Simulation summary

crystal  space group  system  method  result
(010)-oriented ordered W0.6Mo0.4 surface  Fmmm, No. 69  9.0 Å thin film  DFT-PBE  work function 4.77 eV
γ''-Ni3Nb  I4/mmm  (100) surface, 3.6 Å film  DFT-PBE  surface formation energy 2.52 J m-2
Bi2Sb2SeTe5  C2/m, No. 12  -  r2SCAN+D3(BJ)  average layer spacing d_avg 10.35 angstrom
C2ScTa  R-3m, No. 166  -  optB88-vdW  density of states within about 0.4 eV of the Fermi energy 0.156 states/eV per atom
Zr2O2STe  P21  -  DFT-r2SCAN  calculated bandgap energy 1.83 eV
(11-20)-oriented CaO2Zn surface  R-3m, No. 166  6.4 Å thin film  rigid-ion Morse (force field)  surface formation energy 1.30 J m-2
Ir3Zr  -  (111) thin film, ≈9-Å-thick layer  DFT-PBEsol  calculated bandgap energy 0.00 eV
IrO4Ti  Cmmm, No. 65  neutral vacant oxygen site (Va_O) (next to 2 Ir and 1 Ti), pure-element reservoirs, 24-atom supercell  SevenNet-0 (machine-learned potential)  ΔEf 2.69 eV